Q: What does LAK on r2SCAN geometries give for an O atom (bonded to 2 Ga and 1 Zn; 2.67 Å from the defect) at an O vacancy holding one H (charge -1; as H on metal; the missing O was bonded to 1 In, 1 Ga and 2 Zn; nearest metals Ga at 1.9 Å, In at 2.2 Å, Zn at 2.2 Å, Zn at 2.7 Å and Zn at 3.6 Å) in a-InGaZnO₄ (cooling rate 270 K/ps) (remark: such values missed their lab check; a learned potential made the glass; it may ionize in a larger cell; metals trap two of the electrons, and in HSE06 such forms are almost never as stable as charge +1)?
A: The C_Q (e²qQ/h) of ¹⁷O is 4.54 MHz.

Task: estimate the DFT-r2SCAN result for an O atom (neighbours In at 2.04 Å (which has 4 O), In at 2.08 Å (6 O), In at 2.15 Å (5 O); 2.31 Å from the defect) at an O vacancy (charge 0; the missing O was bonded to 4 In; nearest metals In at 1.8 Å, In at 2.0 Å, In at 2.6 Å, In at 3.0 Å and In at 3.7 Å) in am-In₂O₃ (remark: such values missed their lab check; a learned potential made the glass; it may ionize in a larger cell).
Answer: C_Q (e²qQ/h) of ¹⁷O 3.62 MHz and electric field gradient asymmetry parameter 0.55